Computed values

Q: What does PET-OMat-S (machine-learned potential) give for a γ''-NbNi3(100) slab (space group I4/mmm) (d_slab = 3.6 Å)?
A: The surface formation energy is 2.42 J m-2.

Task: estimate the PBEsol result for a L10 FeNi(101) slab (d_slab = 4.1 Å) (remark: doubtful: it includes the strain energy of another functional's geometry).
Answer: surface formation energy 2.77 J m-2

Q: What does PBE give for the (11-20) surface of GaAl3O6 (space group R-3) (4.8 Å film) (remark: doubtful: it includes the strain energy of another functional's geometry)?
A: The surface formation energy is 1.15 J m-2.

Task: estimate the r2SCAN result for an Au2Pt3Ag(100) slab (space group C2) (d_slab = 4.6 Å).
Answer: surface formation energy 1.20 J m-2

Q: What does PBEsol give for a GaSc2N3(10-10) slab (space group P-3m1) (d_slab = 10.9 Å) (remark: doubtful: it includes the strain energy of another functional's geometry)?
A: The surface formation energy is 2.94 J m-2.

Q: What does PET-OMAD-S (machine-learned potential) give for a B2 RuSi(110) slab (d_slab = 16.6 Å)?
A: The surface formation energy is 1.76 J m-2.

Q: What does PET-MAD-S 1.6 (machine-learned potential) give for a MoTaCN(11-20) slab (space group P3m1) (d_slab = 5.9 Å)?
A: The surface formation energy is 2.31 J m-2.

Q: What does MEAM (force field) give for the (101) surface of L10 NiPt (space group P4/mmm) (17.4 Å film)?
A: The surface formation energy is 1.66 J m-2.